DFT (r2SCAN) run on cubic LiMgPtP (#216) finished: computed bandgap = 0.00 eV